First-principles data

| compound | symmetry | theory | bulk modulus [GPa] |
|---|---|---|---|
| rhombohedral MgPb₄S₅ | R3̄m | MACE-MPA-0 (machine-learned potential) | 53 |
| CoAl3 | P63/mmc | PET-OMat-S (machine-learned potential) | 124 |